DFT results

compound  symmetry  functional  cell volume per atom [Å³/atom]
silver gallium germanium sulfide  No. 1  DFT-r2SCAN  23.0